Calculated properties

formula, system, method, result
first intermediate in the aqueous cleavage of the Ta-O bond of TaO(OH)2-OTaO(OH)2 (a cluster model of Ta2O5) by NH2OH (by its O), "3 further explicit waters, etchant at 1 mol/L, a path on which the metal first binds the new group; at this point: with the bond whole and a new group other than water on the metal", ωB97M-V/SMD//B3LYP-D4, WBI of the Ta–O bond to the leaving group 0.74
2nd intermediate in Ta-O cleavage with HF2⁻(aq) as the etching species and the TaO(OH)2-OTaO(OH)2 cluster standing in for Ta2O5, "1 further explicit water, etchant at 1 mol/L, a path on which the metal first binds the new group; at this point: with the bond whole and a new group other than water on the metal", ωB97M-V/SMD//B3LYP-D4, WBI of the Ta–O bond to the leaving group 1.02; q_IAO(central Ta) 2.05 e; IAO charge on the leaving O -0.83 e